{"formula": "substitutionally Ta-doped Zn₂SnO₄ (P₄₁₂₂) (6.25% of Zn sites, 1.5×10²¹ cm⁻³)", "case": "ordered neutral dopants, site CN = 6 (O neighbors), undoped-host lattice (r2SCAN), site sym. 1, w/o SOC", "xc": "LAK on r2SCAN geometries", "remark": "not checked against measurements; its carriers are neither clearly free nor bound", "mean energy of the lowest majority-spin Ta d level in the conduction band above the valence band edge [eV]": 3.12, "bottom of the lowest majority-spin Ta d level in the conduction band, above the valence band edge [eV]": 3.00, "maximum energy of the lowest majority-spin Ta d-like conduction-band resonance above E_VBM [eV]": 3.14, "occupied fraction of the lowest Ta d-derived majority-spin level inside the conduction band [%]": 91, "localization on Ta of the lowest majority-spin Ta d level in the CB [%]": 71}